Computed values

[HSE06 on r2SCAN+rVV10 geometries] a free-standing (011) film of 8 cation layers cut from polar orthorhombic (Pca21) ZrO2, polar axis c, with 1 × (NH2⁻ added on the positive face and H⁺ added on the negative face) per 38 Å² cell (remark: not checked against measurements; the bare film is only metastable; sensitive to the arrangement of H): Δ(E_vac − E_VBM) relative to the bare film (bulk VBM, mean of the two faces) = 0.39 eV